Calculated properties

GGA-PBE run on orthorhombic CuInSnO4 (Pmc2_1) finished: density of electronic states g(E) within roughly 0.4 eV on either side of the Fermi level = 0.192 states/eV per atom
PBE+D3(BJ) run on monoclinic InVTe4 (P2_1/m), spins ferromagnetic finished: density of electronic states g(E) within roughly 0.4 eV on either side of the Fermi level = 0.600 states/eV per atom, near-E_F spin polarization = 27.29 %, highest spin magnetic moment among all atomic sites = 1.466 μB